rhombohedral ordered MgHf0.5Ti0.5O3 (space group R3, no. 146) | r²SCAN | mh* (harmonic average over directions) 1.919 m_e
orthorhombic ordered In0.2Ga0.2Al0.6P (space group Imm2, no. 44) | r²SCAN | mh* (harmonic average over directions) 0.321 m_e
Ga2ScAlO6 (space group R3) | HSE06 (remark: doubtful) | mh* (harmonic average over directions) 2.012 m_e
monoclinic GaTl2Cs3O6 (space group C2/m, no. 12) | rMS-RPBEl (remark: doubtful) | mh* (harmonic average over directions) 1.661 m_e
orthorhombic Y2SrTe4 (space group Cmcm, no. 63) | r²SCAN | mh* (harmonic average over directions) 0.436 m_e
hexagonal Ca9TeSe2C9 (space group P-62m, no. 189) | PBEsol | mh* (harmonic average over directions) 0.508 m_e | GH 28.06 GPa | E_VRH 73.00 GPa | highest Γ-point phonon frequency of the simulation cell 1718 cm⁻¹ | median photon energy of the optical transitions 4.700 eV | mixing enthalpy with respect to P-6m2 Ca3SeC3 and P-6m2 Ca3TeC3 2.472 meV/atom
monoclinic SnPbCdZnRb4 (space group Cm, no. 8) | vdW-DF-cx (remark: doubtful: the gap is so narrow that the bands may be inverted) | mh* (harmonic average over directions) 1.002 m_e
tetragonal Ba4SbTe2Br (space group I4/mmm, no. 139) | PBEsol | mh* (harmonic average over directions) 0.322 m_e | GH 16.34 GPa | E_VRH 41.25 GPa | C11 75.69 GPa | C12 7.98 GPa